a (110) superlattice of rutile TiO2 and ZrO2, 2 and 1 cation planes in turn, stress-free, space group P-1, the ideal rutile cell's axes a ≤ b; PBEsol on r2SCAN+rVV10 geometries (remark: not checked against measurements; the rutile cell can't hold a distortion that may lower it); mean Born effective charge of Ti along a 5.32 e; mean Born effective charge of Ti along b 5.19 e; mean Born effective charge of Ti along c 6.91 e; mean Born effective charge of Zr along a 6.00 e; mean Born effective charge of Zr along b 6.13 e; mean Born effective charge of Zr along c 6.41 e